First-principles data

Formula & Symmetry & Functional & Average electron transit velocity for the first 50 nm traveled in a 300 kV/cm field [10⁷ cm/s] & Electron drift velocity at 300 kV/cm [10⁷ cm/s] \\
\hline
wurtzite GaN & P63mc & ensemble Monte Carlo (on r²SCAN's valleys corrected by HSE06) & 3.89 & 2.48 \\